Calculated properties

According to HSE06, AlIrTa2O8 (space group Cmm2) has a formation energy from the elements of -2.5 eV atom⁻¹.
According to r2SCAN, CrHgMo₆N₂₈Si₁₄ (space group P6̄, hexagonal) has a formation energy from the elements of -1.0 eV atom⁻¹.
According to r2SCAN+rVV10, Bi₈Br₁₂O₈Pd (space group C2/m, monoclinic) has a formation energy from the elements of -1.1 eV atom⁻¹.
At the r2SCAN level, AgOsO3 (space group F-43m) shows a formation energy from the elements of -0.8 eV atom⁻¹.